Calculated properties

crystal	system	method	remark	result
hydroxyl-terminated hexagonal La2O3(0001) with a surface OH density of 10.0 nm⁻²	surface O atom (bonded to H and 3 La; 0.3 Å below the adsorbate-free surface's top heavy atom; one of 2 alike) beside reacted SiCl4 (split into Cl3Si (on O) and Cl (on La)), coverage = 0.83/nm2	r²SCAN+rVV10	one of several forms of this termination; the surface is metastable, as it has a lower form; other products may be lower	bonded O–H distance 0.96 Å; smallest bonded O–La distance 2.48 Å; maximum O–La bond length 2.75 Å
bare Cu(100)	O atom (bonded to H and C) of intact adsorbed HCOOH, coverage 0.99 per nm²	r²SCAN+rVV10	-	bonded O–H distance 1.00 Å; bonded O–C distance 1.31 Å; vertical position with respect to the top non-H surface atom prior to adsorption 3.0 Å